crystal & symmetry & system & functional & result \\
\hline
VPtTe4 & P2/m & - & DFT (LDA) & magnetic moment 0.3 μB/atom \\
HfMoNi & Imma & under biaxial strain of -0.5% in the (001) plane & DFT-PBEsol & cell length a 4.914 Å; unit cell dimension b 5.008 Å; c-axis lattice parameter 7.525 Å; volumetric mass density 11.95 g/cc; mean distance to the closest neighbouring atom 2.622 Å; shortest bond length from Mo to its first coordination sphere 2.457 Å \\
Y2GeSiO7 & Cm & - & SevenNet-l3i5 (machine-learned potential) & average volume per atom 14 Å³/atom \\
ordered Cs0.5Rb0.5Cl & P4/mmm & - & hybrid DFT (HSE06) & calculated band gap 6.1 eV \\
AgCu2Sn & Pmn21 & under biaxial strain of +1% in the (001) plane, other dimensions fixed & PBE+rVV10L & calculated band gap 0.0 eV \\
SrPbNb2O6 & P4/mmm & under biaxial strain of +3% in the (001) plane & SevenNet-l3i5 (machine-learned potential) & E(ε) − E(0) 25.71 meV per atom; average in-plane stress (σxx + σyy)/2 (tensile > 0) 9.513 GPa \\
ordered MgS0.5Se0.5 & R-3m & under biaxial strain of +2.4% in the (11-20) plane & PET-OMat-S (machine-learned potential) & average volume per atom 20 Å³/atom \\
NaBiHf2O6 & R3 & on the lattice of NaBiTi2O6 & hybrid DFT (HSE06) & calculated smallest valence-to-conduction band gap at the same k-point 3.833 eV \\
PdMnSb & F-43m & lattice parameters set to NiMnSb values & DFT-PBE & mean distance to the closest neighbouring atom 2.559 Å; ⟨dNN⟩ (Pd site, 8-fold coordination) 2.559 Å \\
Ta2Nb3N5 & R-3m & at 5 GPa & DFT (r2SCAN) & ΔV/V0 -1.482 % \\
LaTiO3 & R-3c & at 2 GPa & DFT-PBE & D(E) averaged from about 0.2 eV below to about 0.2 eV above EF 0.462 states/eV per atom \\
ordered In0.5Ga0.5S0.375Se0.625 & P3m1 & - & PBE+D3(BJ) & formation energy -0.5 eV per atom \\